Computed values

compound  symmetry  system  functional  remark  result
amorphous In-Ga-Zn oxide (In:Ga:Zn = 1:3:2)  -  Zn atom (bonded to 5 O; 3.62 Å from the defect) at an O vacancy holding two H (charge +2; as one H on metal and a hydroxyl; the missing O was bonded to 2 Ga and 2 Zn; nearest metals Zn at 1.5 Å, Ga at 1.9 Å, Zn at 2.2 Å, Ga at 2.3 Å and Ga at 3.3 Å)  LAK on r2SCAN geometries  such values missed their lab check; a learned potential made the glass  ⁶⁷Zn quadrupolar coupling constant C_Q -13.3 MHz
monoclinic ZrO₂  -  complex of gallium substituting for zirconium and titanium substituting for zirconium, charge 0, spin 1/2, about C1 symmetry, nucleus: O with 1 Ti at 2.08 Å and 3 Zr at 2.19 to 2.38 Å, 2.47 Å from the atom with the most spin  HSE06 hybrid DFT  a lower, rearranged state exists; the sign means little, as η is near 1  ¹⁷O CQ -1.81 MHz; η 0.93
Nb substituting for one N atom in the outermost layer of the TiN(100) surface  -  Nb does not stay on-site when relaxed  BEEF-vdW on rescaled rev-vdW-DF2 geometries  the same calculation in rev-vdW-DF2 missed its lab check on pure metals  E_subst(Nb_N) relative to Nb(s) and NH₃(g) − 3/2 H₂ 5.03 eV; segregation energy E_seg with respect to the same type of site at a depth of 4.3 Å (negative if this site is favoured) -5.31 eV
a-InGaO (In:Ga = 1:2)  -  O atom (neighbours Ga at 1.82 Å (which has 3 O), Ga at 1.89 Å (5 O), In at 2.10 Å (6 O); 2.7 Å from the defect) at an O vacancy (charge 0; the missing O was bonded to 3 Ga; nearest metals Ga at 1.4 Å, Ga at 1.6 Å, Ga at 2.3 Å, In at 3.2 Å and In at 3.7 Å)  r2SCAN meta-GGA  such values missed their lab check; a learned potential made the glass; includes a lasting rearrangement of the glass  ¹⁷O quadrupole coupling C_Q (eQV_zz/h) 4.60 MHz; quadrupole asymmetry parameter η 0.62
amorphous InGaZnO₄ surface model (OH coverage = 6.9 nm⁻²)  -  band of the antisymmetric C-H stretch of CH3 bonded to N (the higher in wavenumber of 2 such; 2 modes per cell) at the reacting site before the step O-H* + O-SiMe2(NMe2)* → (O)2SiMe2* + HNMe2 (earlier: SiMe2(NMe2)2 binds at O-H and loses NMe2 as HNMe2), cell area 1.2 nm²  rev-vdW-DF2  one small patch, and a learned potential made the glass  bond length averaged over the stretching bonds 1.101 Å
an O vacancy with added H near the interface of orthorhombic Hf0.5Zr0.5O2(100) on amorphous SiO2  -  1.9 Å into the amorphous SiO2 from interface 1  r2SCAN meta-GGA  one site in one model; the defect moves or rebonds away from this site; a nearby site is lower; a lower state of another sort isn't counted; the passivant doesn't stay bonded at the defect; not checked against measurements  binding energy (positive if bound) relative to interstitial H 2.8 Å into the amorphous SiO2 (Fermi level at the VBM of orthorhombic Hf0.5Zr0.5O2) -0.04 eV
reaction Zr(CH3O)(MeCp)2* → Zr(MeCp)2* + CH3O* on Si-terminated ZrSi2(021) (axes c < a < b)  -  -  harmonic transition-state theory on rev-vdW-DF2  this method missed its lab check on barriers; the barrier may be far too high, as the top wasn't joined to the reactant; no saddle, as the path falls straight to the products  base-10 logarithm of the forward reaction rate constant in s⁻¹ at 200 °C 3.4; base-10 logarithm of the forward reaction rate constant in s⁻¹ at 300 °C 5.0; base-10 logarithm of the forward reaction rate constant in s⁻¹ at 400 °C 6.1; log10 of the reverse rate constant in s⁻¹ at 300 °C, per site at unit coverages -1.4
Al at the Si site near the SiO₂-on-Al₀.₂₅Ga₀.₇₅N polar-face interfaces  -  1.7 Å deep in a-SiO₂ beyond interface no. 1 (metal-polar Al₀.₂₅Ga₀.₇₅N(0001)), site bound to 4 O  r2SCAN meta-GGA  one site in one model; shallow levels aren't counted  stable charge state at the VBM of Al₀.₂₅Ga₀.₇₅N 0.00 e; equilibrium charge state with EF at the conduction band edge of Al₀.₂₅Ga₀.₇₅N -1 e
fluorine-modified germanium (100) (starting surface: clean, p(2×2) asymmetric dimers, amount added: 15.6 atoms/nm²)  -  recoil ejection of GeF3 from the surface, outward momentum normal to the surface imparted to the entire GeF₃ moiety, attached via 1 Ge–Ge bond with its Ge lying 1.12 Å beneath the topmost atom, 1.28 nm² simulation cell, 0 K  r2SCAN molecular dynamics  not checked against measurements  est. post-escape outward K.E. of GeF₃ (recoil energy 3.807 eV) 0.20 eV; est. post-escape outward K.E. of GeF₃ (recoil energy 4.287 eV) 0.76 eV
4H-SiC  P63mc  P on C's site next to P on Si's site, 4H polytype, charge +1, spin 1/2, on the hexagonal site of C and the quasi-cubic site of Si, about Cs symmetry, nucleus: C with 1 P at 1.80 Å and 3 Si at 1.90 to 1.91 Å, 1.8 Å from the atom with the most spin  PBEsol on HSE06 geometries  this charge is never the stable one  isotropic HFCC for ¹³C 62.0 MHz; dipolar ¹³C hyperfine coupling constant T (A∥ = a_iso + 2T) 1.08 MHz; spin density integrated over the atom's Voronoi cell 0.033 electrons
amorphous mixed oxide of indium, gallium and zinc in the atomic proportions 3:2:1  -  metal with a share of the trapped electrons at an O vacancy holding one H (charge -1; with two electrons trapped on metals)  HSE06 on r2SCAN geometries  such values missed their lab check, which had only other elements; a learned potential made the glass; most sites may ionize in a larger cell; some sites include a lasting rearrangement of the glass; most sites are probably less stable than at charge +1  average absolute ¹¹⁵In quadrupole coupling constant C_Q over 39 sites occupied by In 265 MHz; magnitude of the ¹¹⁵In NQCC C_Q, lowest of 39 In-occupied sites 132 MHz; ¹¹⁵In nuclear quadrupole coupling constant C_Q (absolute value, maximum over 39 indium sites) 449 MHz; 1σ spread in the magnitude of C_Q(¹¹⁵In) across 39 In sites 85 MHz; average magnitude of C_Q = e²qQ/h for ¹¹⁵In over the 10 sites with In–O coordination number 3 339 MHz; average magnitude of C_Q = e²qQ/h for ¹¹⁵In over the 14 sites with In–O coordination number 4 261 MHz
bulk CrF3  R-3c  etch reaction CrF3(s) + 2 CH4(g) → CrF(CH3)2(g) + 2 HF(g)  rev-vdW-DF2//r2SCAN+rVV10  only r2SCAN+rVV10 has a lab check's verdict  overall reaction energy, normalized per atom removed 5.86 eV
CoTi  Pm3̄m  neutral vacant cobalt site, Δμ_Co = 0 relative to the pure element  RPBE on rescaled r2SCAN geometries  not checked against measurements; run without spin, though r2SCAN and PBEsol would make the crystal ferromagnetic  E_f 1.04 eV
antimonselite (Sb₂Se₃)  -  lithium substituting for antimony, substitutional on Wyckoff letter c (multiplicity 4), selenium coordination number 6, mean neighbour distance 2.95 Å  HSE06 hybrid DFT  -  dNN(Li–Se) at q = 0 2.59 Å; off-centre displacement of the Li atom at charge 0 0.44 Å; dNN(Li–Se) at q = -2 2.60 Å; off-centre displacement of the Li atom at charge -2 0.55 Å
reaction Ni(CH3NC(CH3)NCH2)(Me-amd)* → Ni(Me-amd)* + CH3NC(CH3)NCH2* on Al-terminated Ni2Al3(10-11)  -  Me-amd: N,N'-dimethylacetamidinate  optB88-vdW//rev-vdW-DF2  the same calculation in rev-vdW-DF2 missed its lab check  reaction barrier measured from the adsorbed reactant 0.89 eV
a-GaZnO (Ga:Zn = 1:2)  -  O atom (bonded to 4 Zn; 2.87 Å from the defect) at an O vacancy (charge 0; the missing O was bonded to 4 Zn; nearest metals Zn at 1.4 Å, Zn at 1.4 Å, Zn at 1.7 Å, Zn at 3.1 Å and Zn at 3.4 Å)  r2SCAN meta-GGA  not checked against measurements; a learned potential made the glass; with the core hole its sign may differ  O 1s binding energy shift in the initial-state approximation, relative to the O mean in the pristine film -0.47 eV; initial-state oxygen 1s core-electron binding energy minus that of the same atom without the defect -0.06 eV
homogeneous gas-phase protolytic reaction between Nb(CH₃)₃Cl₂ and N₂H₄ producing Nb(NH₂NH)(CH₃)₃Cl and HCl  -  -  transition-state theory with Eckart tunneling on PW6B95-D3(BJ)//ωB97X-D3(BJ)  the same calculation in ωB97M-V missed its lab check on rates; a lower saddle may exist; a far lower saddle may exist; another path may be far faster  log₁₀ of the rate coefficient in cm³ molecule⁻¹ s⁻¹ at 100 °C in the high-pressure limit -20.1; log₁₀ of the rate coefficient in cm³ molecule⁻¹ s⁻¹ at 200 °C in the high-pressure limit -19.0; log₁₀ of the rate coefficient in cm³ molecule⁻¹ s⁻¹ at 300 °C in the high-pressure limit -18.1; log₁₀ of the rate coefficient in cm³ molecule⁻¹ s⁻¹ at 400 °C in the high-pressure limit -17.5
adsorbed C₂H₅ on Mo(110) with preadsorbed Cl at 8.9 atoms/nm²  -  surface cell area 1.12 nm²  optB88-vdW//rev-vdW-DF2  the same calculation in rev-vdW-DF2 missed its lab check on clean surfaces  E_f (vs. CH₄(g), H₂(g)) 2.15 eV; shift in adsorption energy vs. the clean surface (positive if weaker) 1.66 eV
the reaction 7/3 Ti(C6H6)2(g) + 7 SiH2Cl2(g) → TiSi2(s) + 4/3 TiCl3(g) + 7/3 C6H6(g) + 5 SiCl2(g) + 7 C2H2(g) + 7 H2(g)  -  -  ωB97M-V with measured sublimation enthalpies and rev-vdW-DF2's formation energy of the solid  this method missed its lab check  ΔHr at 298 K 18.78 eV
C_i near the a-HfO₂/a-InGaZn₄O₇ interface  -  1.1 Å into the amorphous InGaZn4O7 from interface 2, bonded to 3 O at charge +4, bonded to 1 In + 2 O at charge 0  HSE06 hybrid DFT  one site in one model; its depth differs with its charge  net spin magnetic moment in charge state +2 0.00 Bohr magnetons; length of the shortest bond formed by the C atom, with O, charge state +2 1.244 Å; Q(C) from IAO analysis, charge state +2 0.11 e
amorphous HfO2 with 6.7 OH per nm²  -  reaction O-H* + Ta(NtBu)(NEt2)3 → O-Ta(NtBu)(NEt2)2* + HNEt2 (first ligand exchange), 1.19 nm² cell  HSE06-D3(BJ)//r2SCAN+rVV10  r2SCAN+rVV10 missed its lab check on barriers; a barrierless path may exist; crowded by its periodic images; one patch of a glass that a learned potential made; other bonds change too  ΔE‡_rev (adsorbed products) 0.84 eV
hydroxylated anatase TiO₂(001) surface (4.7 terminal OH/nm²)  -  surface Ti atom (bonded to 6 O; 1.5 Å below the adsorbate-free surface's top heavy atom) beside intact adsorbed SiF4, surface coverage 0.78 nm⁻²  HSE06 ΔSCF on r2SCAN+rVV10 geometries  its lab check passed, but had no case like this; the real surface's full reconstruction is left out; its calibration, in a metal, may not carry over; less sure for a transition metal in a compound  Ti 2p3/2 binding energy (referenced to the vacuum level of the adsorbate-free surface, calibrated to one measured line) 463.72 eV
MgO  Fm-3m  C on O's site, net spin 2 μB at charge 0 and 1 μB at charge -1  HSE06 hybrid DFT  the carrier changes its orbital on the way; such barriers missed their lab check, and real ones can be far lower  Eb (Marcus), electron capture, q = 0 0.54 eV; non-radiative hole-capture barrier by Marcus theory, starting from charge state -1 1.33 eV
YCl₂(H₂O)–OY(OH)₂(H₂O) in aqueous solution  -  dash indicates the target bond, before onset of attack  B3LYP-D4/C-PCM  -  Y-O bond distance (bond to the leaving group) 2.193 Å
amorphous mixed oxide of indium, gallium and zinc in the atomic proportions 4:2:3  -  In atom (neighbours O at 2.07, 2.12, 2.13, 2.16 and 2.34 Å; nearest metal Zn at 3.11 Å; 5.35 Å from the defect) at an O vacancy holding one H (charge 0; as H on metal; the missing O was bonded to 3 In; nearest metals In at 2.1 Å, In at 2.2 Å, In at 2.3 Å, Ga at 3.0 Å and Zn at 3.4 Å)  r2SCAN meta-GGA  a learned potential made the glass; it may ionize in a larger cell; this form is never the stable one in HSE06  s contribution to the local spin moment in the PAW sphere 0.004 electrons; p-orbital spin population in the atom's PAW sphere 0.000 electrons; d-orbital spin population in the atom's PAW sphere 0.001 electrons
Al2O3 on cation-terminated In0.5Ga0.5As(001)  -  In atom (bonded to 1 O at 2.10 Å and 2 As at 2.58 to 2.61 Å; 2.5 Å from the defect's centre; 0.7 Å into the In0.5Ga0.5As from the interface) at an O vacancy (charge +2; 0.8 Å into the amorphous Al2O3 from the interface) in a stack  HSE06 hybrid DFT  one small model of the interface; the alloy is an ordered stand-in; atoms move off their sites  IAO-derived net atomic charge q(In) in the ground state 0.74 e
the reactant complex of the gas-phase ligand exchange Hf(CH3O)4 + Zn(C2H5)2 → Hf(C2H5)(CH3O)3 + Zn(C2H5)(CH3O)  -  singlet  ωB97X-D3(BJ)  -  entropy difference ΔS vs. free reactants (298 K, 1 bar) -185.2 J/(mol K); Σq_Hirshfeld (atoms of reactant 1) 0.08 e
hydroxylated rutile SnO₂ (110) surface (4.7 terminal OH/nm², 4.7 bridging OH/nm²) after Br substitution of 7.0 OH/nm²  -  1.29 nm² surface cell  rev-vdW-DF2//r2SCAN+rVV10  sensitive to the slab's thickness  vacuum level shift relative to the unmodified surface, referenced to the electrostatic potential deep in the slab 0.12 eV
additional C atom in a-TaC  -  not ZPE-corrected, mean across cells  PBEsol on rescaled r2SCAN geometries  not checked against measurements; a cell of the glass isn't fully settled; the settled glass's own saddles weren't calculated, which makes the barrier unsure; the chain of hops may not join up in DFT; exchange with the host's own atoms wasn't searched, and may be easier; for H in metallic glasses such barriers are mostly above the measured ones; a learned potential made the glass  activation energy of permeation per atom, from diamond 2.75 eV
quartz (SiO₂)  P3₂21  technetium substituting for silicon, net magnetization 1 μB (q = +2), 2 μB (q = +1)  HISS  such values missed their lab check  emission FWHM at 0 K for electron capture in charge state +2 0.66 eV
gas-phase dissociative ionization e⁻ + WCl5(NMe3) → WCl4(NMe3) + Cl⁺ + 2 e⁻  -  -  r2SCAN-D4//ωB97X-D3(BJ)  not checked against measurements  thermochemical reaction threshold ΔE(0 K) 15.76 eV
unpassivated Pt(111) surface  -  reaction OMe* → H2C=O* + H* (ligand's decomposition on a metal; following MeOH → OMe* + H), 1.07 nm² surface cell  transition-state theory on r2SCAN+rVV10  its electronic state is in doubt  log10(k/s⁻¹) at 100 °C 11.7; log10(k/s⁻¹) at 200 °C 12.0